At the LDA level, Zn8S6TeSe (Pm) shows a calculated lowest direct bandgap of 1.508 eV.
At the PBEsol+DMFT level, ordered Ti0.5Zr0.5N (P-6m2) shows a calculated band gap of 0.0 eV.
At the HSE06 level, ordered Pb3Ge1.5Si2.5 (R3m) shows a calculated band gap of 0.0 eV.
At the HSE06 level, Lu2C (P-3m1) shows a formation enthalpy of -0.4 eV per atom.
According to PBEsol, GaCoU (P-62m) (+1.6% (0001) biaxial strain) has an atomic volume of 16 Å^3/atom.
At the r2SCAN level, InCs3F6 (I4/mmm) (in the Cs3TlF6 lattice) shows a mean distance to the closest neighbouring atom of 2.352 angstrom and a mean In-site bond distance (CN = 6) of 2.101 angstrom.
According to HSE06, SnCdZn5O8 (Immm) has a unit-cell parameter a of 6.133 angstrom, a lattice constant b of 6.304 angstrom, a lattice parameter c of 8.773 angstrom, a density of 6.717 g/cm³ and a mean distance to the closest neighbouring atom of 2.118 angstrom.
At the GFN1-xTB (tight binding) level, Pb3MgSe4 (I4/mmm) shows a bulk elastic modulus of 82 GPa.
According to PET-MAD-S 1.6 (machine-learned potential), YMg3Te4 (Cmmm) (+2% (001) biaxial strain) has a ΔE vs. the undeformed cell of 6.201 meV per atom and an average in-plane normal stress (+ tensile, − compressive) of 1.733 GPa.
At the LDA level, B2 MnNi (+0.5% (001) biaxial strain) shows a net magnetic moment μ of 2.1 Bohr magnetons per atom.
At the r2SCAN level, In2AlGa3Cd2 (C2/m) shows a near-Fermi-level density of states (DOS, window half-width ≈ 0.2 eV) of 0.364 states/eV per atom.
According to PBEsol, MgLi8 (I4/mmm) has an atomic volume of 20 Å^3/atom.
According to LDA, PuCo2 (Fd-3m) (remark: doubtful) has a near-Fermi-level density of states (DOS, window half-width ≈ 0.2 eV) of 2.466 states/eV per atom, a DOS spin polarization near EF of 68.55 % and a highest spin magnetic moment among all atomic sites of 4.304 μB.
At the r2SCAN+rVV10 level, HgPb2O2Cl2 (C2/m) (+1.2% (010) biaxial strain) shows a lowest photon energy hν with α ≥ 10 μm⁻¹ of 3.520 eV, a reflectance R at λ = 589 nm of 16.84 %, a refractive index at 589 nm of 2.392, a k at 589 nm of 0.000, a refractive index at 193 nm of 2.189 and a k at 193 nm of 1.244.
At the LDA level, TaMo2VSe8 (P3m1) (-0.75% uniaxial deformation along [11-20]) shows a net magnetic moment μ of 0.1 Bohr magnetons per atom.
According to r2SCAN, Ta3Rh5 (Cmmm) (+2.4% biaxial strain in the (010) plane, other dimensions held) has a mean distance to the closest neighbouring atom of 2.718 angstrom, a shortest center-to-vertex distance in the Ta coordination polyhedron of 2.677 angstrom and a maximum distance from Ta to its first-shell neighbors of 3.081 angstrom.
At the TM level, Ge3Si2C (Cm) (at p = 12 GPa) shows a near-Fermi-level density of states (DOS, window half-width ≈ 0.2 eV) of 0.094 states/eV per atom.
According to r2SCAN, CuAgO2 (P2_1/c) ([100]–[010] shear strain: +5.4%) has a calculated band gap of 0.0 eV.
At the HSE06 level, Co5Al4Si (P4/mmm) shows a near-Fermi-level density of states (DOS, window half-width ≈ 0.2 eV) of 0.220 states/eV per atom and a highest spin magnetic moment among all atomic sites of 0.970 μB.
According to PBEsol, TiRu4Nb3 (I4/mmm) (in the Nb3Ru4Cu lattice) has a mean distance to the closest neighbouring atom of 2.659 angstrom and a mean Ti-site bond distance (CN = 14) of 2.835 angstrom.
At the r2SCAN level, Pd2Pt4Ge3 (Amm2) shows a unit-cell parameter a of 3.604 angstrom, a lattice constant b of 11.64 angstrom, a lattice parameter c of 6.590 angstrom, a density of 14.54 g/cm³, a mean distance to the closest neighbouring atom of 2.507 angstrom and a shortest center-to-vertex distance in the Ge coordination polyhedron of 2.443 angstrom.
At the r2SCAN level, Fe3YBa2O8 (P4/mmm) (under biaxial strain of -2.25% in the (100) plane, other dimensions fixed) shows a calculated band gap of 0.0 eV.
At the MS2 level, MnAgGa2 (P4/mmm) shows a formation enthalpy of -0.1 eV per atom.
According to r2SCAN+rVV10, In2B4PSb5 (P3m1) (under biaxial strain of +1.5% in the (0001) plane, other dimensions fixed) has a near-Fermi-level density of states (DOS, window half-width ≈ 0.4 eV) of 0.316 states/eV per atom and an average in-plane normal stress (+ tensile, − compressive) of 2.645 GPa.
According to PBEsol, Al2GeS (I-42d) has a calculated band gap of 1.1 eV.
At the M06 level, SrBaNa2B2O6 (Cm) shows a calculated lowest direct bandgap of 6.189 eV.
At the HSEsol level, Cd3MgSeTe3 (P3m1) (under biaxial strain of -3.6% in the (0001) plane, other dimensions fixed) shows a lowest photon energy hν with α ≥ 10 μm⁻¹ of 3.183 eV, a reflectance R at λ = 589 nm of 21.41 %, a refractive index at 589 nm of 2.719, a k at 589 nm of 0.086, a refractive index at 193 nm of 1.986 and a k at 193 nm of 2.306.
At the PBEsol+SOC level, CaFeTeO6 (P312) (spins up-up-down) shows a net magnetic moment μ of 0.1 Bohr magnetons per atom.
At the HSE06 level, Zn3MnTe4 (R3m) (up-up-down magnetic order) shows a highest spin magnetic moment among all atomic sites of 4.425 μB.
At the rev-vdW-DF2 level, ordered In0.5Ga0.5S (P3m1) shows a bulk elastic modulus of 31 GPa.
According to SCAN+rVV10, InPt2 (P6_3/mmc) (at p = 15 GPa) has a calculated band gap of 0.0 eV.
At the r2SCAN level, rhodochrosite (MnCO3) (-2% uniaxial deformation along [0001]) (remark: doubtful) shows a directionally averaged hole effective mass (harmonic mean) of 3.446 m0.